Calculations on a defect pair of a Zn atom occupying an Al lattice site and a Si atom occupying an Al lattice site (Zn_Al–Si_Al) in wurtzite AlN in P63mc, hexagonal (in the q = 0 charge state) with r²SCAN (remark: such values missed their lab check) yield an initial-state shift in N 1s core-electron binding energy (ΔCEBE) from its perfect-crystal value, for a single atom 1.1 Å from the defect center of 0.35 eV, an initial-state N 1s BE shift vs. the perfect crystal (avg. of 2 atoms, 2.4 Å from defect center) of 0.79 eV, an initial-state shift in N 1s core-electron binding energy (ΔCEBE) from its perfect-crystal value, for a single atom 2.5 Å from the defect center of -0.48 eV, an initial-state shift in N 1s core-electron binding energy (ΔCEBE) from its perfect-crystal value, for a single atom 2.6 Å from the defect center of -0.38 eV, an initial-state shift in N 1s core-electron binding energy (ΔCEBE) from its perfect-crystal value, for a single atom 3.2 Å from the defect center of 0.76 eV and an initial-state shift in N 1s core-electron binding energy (ΔCEBE) from its perfect-crystal value, for a single atom 3.4 Å from the defect center of -0.47 eV.
Calculations on Al on B's site next to B on N's site in h-BN in P63/mmc (at the measured lattice, charge +2) with r²SCAN (remark: such values missed their lab check) yield an initial-state shift in N 1s core-electron binding energy (ΔCEBE) from its perfect-crystal value, for a single atom 3.4 Å from the defect center of 1.27 eV.